Calculations on aqueous [In(C3H2O4)3]³⁻ (octahedral, singlet, ligand bound by 6 carboxyl O; ligand, in any protonation state: malonate) with ωB97M-V/SMD//B3LYP-D4 with no outer waters yield a Wiberg bond order, In–carboxyl O (minimum) of 0.35 and a maximum In–O(carboxyl) Wiberg bond index (WBI) of 0.36.